1. zinc-blende Si0.5Ge0.5, Mn-on-Si substitution (MnSi), ordered alloy, charge state +1, spin S = 1, near-Td: PBEsol on HSE06 geometries (remark: may be spin-contaminated) net unpaired spin on all germanium atoms combined -0.96 electrons, net unpaired spin on all manganese atoms combined 3.49 electrons, net unpaired spin on all silicon atoms combined -0.53 electrons
2. amorphous InZnO_x (In/Zn = 1/5), Zn atom (neighbours O at 1.93, 1.94, 1.96 and 2.08 Å; nearest metal Zn at 2.67 Å; 3.89 Å from the defect) at interstitial H (charge +1; as a hydroxyl; nearest metals Zn at 2.4 Å, Zn at 2.5 Å, Zn at 2.5 Å, Zn at 2.6 Å and Zn at 2.6 Å): LAK ΔSCF on r²SCAN geometries (remark: not checked against measurements; a learned potential made the glass; includes a lasting rearrangement of the glass; without the cell's charged background, about 0.2 eV higher per unit of positive charge) Zn 2p chemical shift in binding energy, referenced to the average of all Zn sites in the defect-free film -0.09 eV
3. RhSi (space group No. 62), W-on-Rh substitution (WRh), chemical potentials bounded by the elemental phases or spontaneous vacancy formation, competing compounds not considered: optB86b-vdW on r²SCAN geometries (remark: not checked against measurements) solution energy of W under Rh-rich conditions, relative to bulk W 2.36 eV, solution energy of W under Si-rich conditions, relative to bulk W 0.79 eV
4. Si (space group No. 227), interstitial Al at the perfect 60° dislocation, Burgers vector 1/2⟨110⟩, line along ⟨110⟩, glide plane (111), core structure: glide set, with a 5/7 ring and its core atoms paired along the line, one defect per 15.4 Å of line: HSE06 on r²SCAN geometries (remark: not checked against measurements) thermodynamically stable defect charge state at the core, midgap Fermi level 1 e, most stable charge state in the bulk with the Fermi level at mid-gap 1 e, Fermi level above the bulk VBM at which the defect in the bulk changes between charge states +2 and +1 0.22 eV
5. bare (001) surface of monoclinic HfO2, Co atom (bonded to 7 C, and to 2 Hf of the surface) of intact adsorbed CoCp(CO)2, θ = 0.95 nm⁻²: r²SCAN on r²SCAN+rVV10 geometries (remark: the surface is metastable, as it has a lower form; a bond of the surface opens) ground-state Bader charge of Co 0.32 e, Q_Bader of Co (final state, incl. core-hole charge) 0.25 e, extra electrons in the adsorbate's Bader volumes with the core hole relative to the ground state (overestimate of charge transfer) 0.40
6. CaF2 (space group No. 225), diffusion of interstitial Hf, path: the lowest for long-range travel, charge +2: hybrid DFT (HSE06) (remark: a rival form or path lies close; the supercell may bias an open shell's anisotropy; not checked against measurements) lowest principal component of the activation elastic dipole tensor, transition state minus the orientation average of the ground state (positive if the crystal expands) -0.6 eV, middle eigenvalue of ΔP = P_saddle − ⟨P_ground state⟩, with ⟨ ⟩ the average over orientations (positive for lattice expansion) 9.2 eV, largest eigenvalue of ΔPij = Pij(saddle) − ⟨Pij(ground state)⟩ averaged over orientations (positive for lattice expansion) 13.0 eV
7. wet-etch step in which HF in water breaks the Ge-O bond of Ge(OH)3-OSiH3 (cluster model of the oxide formed on SiGe), associative alternative to the lowest reaction path identified, at 1 M etchant with 4 more explicit waters: r²SCAN-D4/SMD//B3LYP-D4 (remark: this method missed its lab check) Gibbs free energy barrier at 25 °C (largest rise from the reactants or any preceding minimum) 30.4 kJ/mol
8. the gas-phase ion-pair formation e⁻ + PMe2(NEt2) → PMe2⁻ + NEt2⁺ (rearranged) + e⁻: CCSD(T)//ωB97X-D3(BJ) (remark: not checked against measurements) thermodynamic threshold energy at 0 K 7.46 eV
9. individual Al adatom on Ru(0001) at +3% (tensile) in-plane biaxial strain: r²SCAN+rVV10 adatom–Ru bond length (shortest) at the most stable site 2.46 Å, height above the topmost atom of the clean surface at the most stable adsorption site 1.76 Å, Bader charge at the most stable site 1.16 e, adatom local spin magnetic moment, magnitude, by Hirshfeld analysis at the energetically most favourable site 0.00 Bohr magnetons, E(hcp) − E(fcc) -0.208 eV
10. zinc-blende BP, interstitial As atom (As_{i}), q = +1: DFT (r2SCAN) minimum arsenic–boron separation r_min 1.94 Å, bond-stretching force constant k between As and its nearest B neighbor 14.7 eV/Å², minimum arsenic–phosphorus separation r_min 2.09 Å, bond-stretching force constant k between As and its nearest P neighbor 20.9 eV/Å², arsenic–boron separation for the 2nd to 3rd closest neighbouring boron atoms 2.24 Å, k_stretch(As–B) for the 2nd–3rd closest B atoms to As 3.6 eV/Å²
11. CdTe (space group F-43m), in compression along [111], other stresses relaxed: DFT (r2SCAN) min. phonon freq. (16% compressive strain, small-supercell q-points, excl. Γ acoustic modes, imaginary if < 0) 0.77 THz, min. phonon freq. (22% compressive strain, small-supercell q-points, excl. Γ acoustic modes, imaginary if < 0) 0.69 THz, min. phonon freq. (24% compressive strain, small-supercell q-points, excl. Γ acoustic modes, imaginary if < 0) 0.59 THz
12. monoclinic ZrO2 (space group P21/c), La on Zr's site next to interstitial H, charge -1, spin 1/2, about C1 symmetry, nucleus: Zr with 7 O at 2.14 to 2.23 Å and 1 H at 2.37 Å, with the most spin: r²SCAN on HSE06 geometries (remark: this charge is never the stable one) Voronoi spin population of the atom 0.345 electrons
13. atomic chlorine on the (111) surface of ferromagnetic nickel, most favorable site, 2.1 Cl atoms nm⁻²: RPBE on rescaled rev-vdW-DF2 geometries (remark: the same calculation in rev-vdW-DF2 missed its lab check on pure metals) chemisorption energy of Cl relative to HCl(g) − ½ H2(g), negative if exothermic -0.91 eV
14. amorphous In-Ga-Zn oxide (In:Ga:Zn = 1:3:6), Zn atom (bonded to 4 O; to 5 O without the defect; 2.58 Å from the defect) at an O vacancy holding one H (charge +1; as H on metal; the missing O was bonded to 1 Ga and 3 Zn; nearest metals Ga at 1.7 Å, Zn at 2.0 Å, Zn at 2.1 Å, Zn at 2.6 Å and Zn at 3.4 Å): LAK on r²SCAN geometries (remark: such values missed their lab check; a learned potential made the glass) C_Q(⁶⁷Zn) 13.9 MHz
15. Cu(CF3C(O)CC(CF3)O)* → Cu* + CF3C(O)CC(CF3)O* on the Al/Cu-terminated θ-CuAl2(101) surface: harmonic transition-state theory on RPBE//rev-vdW-DF2 (remark: an earlier saddle may be higher) log10 of the forward rate coefficient in s⁻¹ at 200 °C 10.3, log10 of the forward rate coefficient in s⁻¹ at 300 °C 10.7, log10 of the forward rate coefficient in s⁻¹ at 400 °C 10.9, lg(k_rev/s⁻¹) at 300 °C, site-normalised, unit coverages 12.8
16. P-for-Si substitution at the coincidence interface of Ti(0001) on tetragonal MoSi2(110), most open Si site substituted, 1 solute/0.71 nm², supercell of 4:9 surface cells, relative rotation 0.1°, strain in Ti 2.8% and 2.5%: DFT (r2SCAN) (remark: not checked against measurements; an idealized interface, with no sites tried inside the Ti; a lower structure may exist; a lower, rearranged form isn't counted) solute segregation energy, referenced to a substitutional site in bulk MoSi2 (negative values favour segregation) -0.51 eV